DFT results

CoPdFe in P-3m1, No. 164 | DFT-PBEsol | magnetization M: 1.56 μ_B/atom
EuCo9P4 in I4/mcm | PBE+U | magnetization M: 0.02 μ_B/atom
Sr2CrTiO6 in Fm-3m | DFT (r2SCAN) | magnetization M: 0.20 μ_B/atom
Li2EuTa2O7 in I4/mmm, No. 139 | PBE+U | magnetization M: 0.58 μ_B/atom